At the LDA level, Co2 Fe9 Mn1 in P4/mmm, #123 shows a near-Fermi-level density of states (DOS, window half-width ≈ 0.4 eV) of 1.114 states/eV per atom, a spin polarisation in the vicinity of the Fermi level of 13.77 % and a largest local magnetic moment (spin contribution) of 2.496 μ_B. At the optB88-vdW level, Sb3Ga3N5As in P3m1 shows a near-Fermi-level density of states (DOS, window half-width ≈ 0.4 eV) of 0.233 states/eV per atom. At the r²SCAN level, Au4 Lu1 in C2/m, #12 shows a near-Fermi-level density of states (DOS, window half-width ≈ 0.4 eV) of 0.236 states/eV per atom. According to r²SCAN, C1 S2 Sc4 Se1 in F222, #22 has a near-Fermi-level density of states (DOS, window half-width ≈ 0.4 eV) of 0.365 states/eV per atom and an energy relative to the I4/mmm ordering of 17.66 meV/atom. At the r2SCAN+rVV10 level, Nb2WReTe8 in Pmm2 shows a near-Fermi-level density of states (DOS, window half-width ≈ 0.4 eV) of 0.507 states/eV per atom, a shear modulus (VRH average) of 26.93 GPa, a Young's modulus (Voigt–Reuss–Hill average) of 65.82 GPa and a Hill-averaged Poisson ratio of 0.222. At the PBEsol level, monoclinic W₁₈O₄₉ (-0.75% biaxial strain in the (001) plane) shows a near-Fermi-level density of states (DOS, window half-width ≈ 0.4 eV) of 0.186 states/eV per atom, a ΔE vs. the undeformed cell of 2.342 meV/atom and a mean biaxial stress (tension positive) of -3.845 GPa. At the HSE06 level, As4 Co4 Y3 in Immm, #71 shows a near-Fermi-level density of states (DOS, window half-width ≈ 0.4 eV) of 0.303 states/eV per atom. At the PBEsol level, Ni1 Re1 Sn1 in P4̄3m, #215 (at 15 GPa) shows a near-Fermi-level density of states (DOS, window half-width ≈ 0.4 eV) of 0.905 states/eV per atom and a largest local magnetic moment (spin contribution) of 0.001 μ_B.